DFT results

| Compound | Symmetry | System | Method | Remark | Result | experiment |
|---|---|---|---|---|---|---|
| NbRu2Al | P4/mmm | -1.5% biaxial strain in the (100) plane | AM05 | - | DOS near EF (about ±0.2 eV) 0.305 states/eV per atom; mean Fermi speed 4.514 10⁵ m/s; ΔE vs. the undeformed cell 9.784 meV/atom; avg. in-plane stress (+ = tension) -7.055 GPa | - |
| SrCd5 | F-43m, cubic | - | DFT (LDA) | - | DOS near EF (about ±0.2 eV) 0.407 states/eV per atom; C11 52.06 GPa; C12 72.66 GPa; C44 18.72 GPa | - |
| Hf2PdN | Cmcm | - | BEEF-vdW | - | DOS near EF (about ±0.2 eV) 0.650 states/eV per atom | - |
| Ni4Cu3Zn | I4/mmm, tetragonal | - | DFT-r2SCAN | doubtful: the average over energy may be far from the value at the Fermi level itself, and can even change the other way | DOS near EF (about ±0.2 eV) 1.174 states/eV per atom | - |
| Zn2GeAs3 | Cm | - | DFT-HSE06 | - | DOS near EF (about ±0.2 eV) 0.257 states/eV per atom | - |
| Gd2MoO2 | I4/mmm | -1% uniaxial strain along [001] | DFT-PBEsol | - | DOS near EF (about ±0.2 eV) 0.686 states/eV per atom; spin polarization near the Fermi level -78.18 %; maximum atom-resolved spin moment 6.806 μB; ΔE vs. the undeformed cell 0.221 meV/atom; uniaxial stress σ (positive in tension) -0.590 GPa | - |
| ScTa6Nb2 | P-3m1, trigonal | - | DFT-r2SCAN | doubtful | DOS near EF (about ±0.2 eV) 1.128 states/eV per atom | - |
| TiNbRu4Co2 | Pmm2 | - | DFT-PBEsol | - | DOS near EF (about ±0.2 eV) 1.182 states/eV per atom | - |
| PdNiAuIn | Pmmm, orthorhombic | - | vdW-DF-cx | - | DOS near EF (about ±0.2 eV) 0.268 states/eV per atom | - |
| HfNi3Si4 | Pm, monoclinic | -3% (010) biaxial strain | DFT-r2SCAN | - | DOS near EF (about ±0.2 eV) 0.419 states/eV per atom; ΔE vs. the undeformed cell 21.55 meV/atom; avg. in-plane stress (+ = tension) -8.382 GPa | - |
| Ta5C3P2 | R-3m | - | r2SCAN+SOC | - | DOS near EF (about ±0.2 eV) 0.254 states/eV per atom | - |
| Cu3AlTe4 | I-42m | -1% uniaxial strain along [001] | DFT-r2SCAN | - | DOS near EF (about ±0.2 eV) 0.611 states/eV per atom | - |
| MnTe2 | Cmce, orthorhombic | +1.6% (001) biaxial strain | r2SCAN+rVV10 | - | DOS near EF (about ±0.2 eV) 0.415 states/eV per atom; spin polarization near the Fermi level 67.98 %; maximum atom-resolved spin moment 3.710 μB; ΔE vs. the undeformed cell 3.161 meV/atom; avg. in-plane stress (+ = tension) 1.182 GPa | unstrained MnTe2 (cubic, Pa-3): ordered moment 5 μB (for Mn, 4.2 K) |
| Sr4IrAg3 | R-3m | - | r2SCAN-L | - | DOS near EF (about ±0.2 eV) 0.539 states/eV per atom | - |
| TaVMo | Imma, orthorhombic | shear strain of +2.4% between the [010] and [001] directions | DFT-r2SCAN | - | DOS near EF (about ±0.2 eV) 0.447 states/eV per atom; ΔE vs. the undeformed cell 2.336 meV/atom; stress in shear 1.966 GPa | - |
| RuCuAl4 | C2/m, monoclinic | - | MN15-L | - | DOS near EF (about ±0.2 eV) 0.195 states/eV per atom | - |